First-principles data

K₂TiBr₄I₂ [C2/m], (001) slab, slab thickness = 6.2 Å by rev-vdW-DF2 -> ionization potential 6.11 eV
Ta₂N [P-31m], Ge-on-Ta substitution (GeTa), substituted fraction x = 1/18 by r²SCAN -> electronic density of states near the Fermi level (within about 0.4 eV) 0.332 states/eV per atom
MgPtZn [F-43m] by WC (remark: doubtful) -> electronic density of states near the Fermi level (within about 0.4 eV) 0.339 states/eV per atom
LiLa₂FeO₆ [R-3], Pd-on-Fe substitution (PdFe), substituted fraction x = 1/4 by r2SCAN+rVV10 (remark: not the ground state) -> net spin magnetic moment per cell 10 Bohr magnetons, max. atomic spin moment ms 2.438 Bohr magnetons
Sc2AgZn [Pmma] by r²SCAN -> atomic volume 19.3 Å^3/atom
ordered Cd₀.₂Hg₀.₈Te [I-4m2] by Stillinger-Weber (force field) -> Voigt–Reuss–Hill shear modulus 15.44 GPa, Young's modulus (Voigt–Reuss–Hill average) 41.31 GPa, elastic modulus C11 65.03 GPa, elastic modulus C12 27.51 GPa, elastic modulus C13 34.60 GPa, elastic modulus C33 57.85 GPa [observed: Cd0.2Hg0.8Te (alloy, F-43m): Young's modulus 48.1 GPa (single crystal, (111) face, Bridgman-grown)]
LaNi₂BiSb [P4/nmm], (100) slab, slab thickness = 6.8 Å by PBEsol+DMFT -> long-time d-shell moment in the paramagnet (maximum over sites) 0.153 Bohr magnetons, max. instantaneous d moment 0.992 Bohr magnetons, QP mass enhancement 1.375
Ta₅Fe [P4/mmm], (110) slab, slab thickness = 6.7 Å by PBEsol -> surface energy σ 2.76 J m-2
Pd2Co8Ni [C2/m] by HSE06 (remark: doubtful: the cell isn't fully relaxed) -> net spin moment 1.66 μB/atom
ordered Cd₀.₁₂₅Hg₀.₃₇₅Mg₀.₅S₀.₂₅Se₀.₇₅ [Cm] by PET-OMAD-S (machine-learned potential) -> enthalpy of formation -0.76 eV/atom
Ni₅Ge [C2/m] by PET-OMat-S (machine-learned potential) -> bulk modulus 189 GPa
SrS₃ [Aea2], (010) slab, slab thickness = 12.1 Å by PBEsol -> ionization potential 4.88 eV
MgVRu2 [P4/mmm], neutral V vacancy, 32-atom cell, from the pure elements by HSE06 (remark: doubtful: it includes the strain energy of another functional's geometry) -> E_f 5.53 eV
Y3GaS6 [Cmc21], Pb substituting for Ga, 1 in 4 by HSE06 -> lattice constant a 10.67 Å, lattice parameter b 13.31 Å, lattice constant c 6.530 Å, avg. dopant–NN distance (4 neighbors) 2.616 Å, relative change in volume per atom 1.573 %
SrLaGaO4 [I4mm], (100) surface, 3.8 Å film by r2SCAN+D3(BJ)-ATM (remark: doubtful: it includes the strain energy of another functional's geometry) -> surface energy σ 1.16 J m-2
YSc2AlC [P4/mmm], neutral Y-on-Al antisite, 30-atom cell by HSE12s -> electronic density of states near the Fermi level (within about 0.4 eV) 0.429 states/eV per atom
FeSn, (10-11)-oriented film, thickness t ≈ 8 Å by PBEsol -> lattice constant a 5.208 Å, lattice parameter b 12.56 Å, avg. NN distance rNN 2.538 Å, thickness between the outermost atoms 8.661 Å
ordered Sr₀.₅Ca₀.₅ZnSi [P-3m1], (11-20) slab, slab thickness = 4.2 Å by HISS -> electron affinity 2.67 eV
CaPtP [P-3m1], neutral vacancy on the P sublattice (VP), 54-atom supercell by r2SCAN+SOC -> electronic density of states near the Fermi level (within about 0.4 eV) 0.459 states/eV per atom
ordered Sc₀.₂₅In₀.₅Al₀.₂₅N [P2/m], S-on-N substitution (SN) (next to 2 Al, 3 In and 1 Sc), substituted fraction x = 1/16 by HSE06 (remark: doubtful: it includes the strain energy of another functional's geometry) -> substitutional energy 1.71 eV
wolframite-type NiMoO4 [P2/c], Be substituting for Ni, 1 in 4 by r²SCAN (remark: not the ground state) -> net spin magnetic moment per cell 6 Bohr magnetons, max. atomic spin moment ms 1.659 Bohr magnetons
MgTiZn [P4/nmm], Cu-on-Mg substitution (CuMg), substituted fraction x = 1/8 by HSE06 -> substitutional energy -0.07 eV
IrRhZnAl [P-43m] by MACE-MPA-0 (machine-learned potential) -> polycrystalline longitudinal sound velocity 5.319 km s⁻¹, speed of sound (shear waves, polycrystal) 2.925 km s⁻¹, θD from elastic constants 405.7 K
CaPd₂InGa, (100)-oriented film, thickness: approx. 9 Å, indexing: ordered cell, substitution: Si for outermost Ga by HSE12 -> electronic density of states near the Fermi level (within about 0.2 eV) 0.355 states/eV per atom
Ti₅Mn₄Co [P4/mmm], neutral vacancy on the Ti sublattice (VTi) (site 2 of 3), 40-site supercell, all Δμ = 0 relative to the elemental phases by r2SCAN+rVV10 (remark: doubtful: it includes the strain energy of another functional's geometry) -> E_f 3.49 eV
CoNiCu₂ [P-6m2], (11-20) slab, slab thickness = 3.7 Å by HISS -> calculated bandgap energy 0.00 eV
GaAl₂PAs₂ [Immm], (001) slab, slab thickness = 22.7 Å by r²SCAN -> surface energy σ 0.70 J m-2
Th₂NSbO [I-4m2] by PBEsol -> softest optical mode frequency at q = 0 (negative if unstable) 83.41 cm^-1
SrPb₂Te₃ [P-3m1], neutral vacancy on the Te sublattice (VTe) (next to 3 Pb and 3 Sr), 24-site supercell, all Δμ = 0 relative to the elemental phases by LDA (remark: doubtful: it includes the strain energy of another functional's geometry) -> E_f 2.99 eV
Cr2AlC MAX phase [P63/mmc], Ta substituting for Cr, 1 in 16 by PBEsol (remark: doubtful: the cells may be in different spin or electronic states, so their differences needn't come from the stated change) -> substitutional energy -0.07 eV
Mn₂FeGe [P4/mmm], Cd-on-Mn substitution (CdMn), substituted fraction x = 1/16 by PBEsol -> electronic density of states near the Fermi level (within about 0.4 eV) 0.759 states/eV per atom, spin polarization around the Fermi energy 5.22 %, net spin magnetic moment per cell 45.63 Bohr magnetons, max. atomic spin moment ms 2.294 Bohr magnetons
CaRhBi [Pnma], (110) slab, slab thickness = 7.9 Å by PBEsol -> workfunction 3.56 eV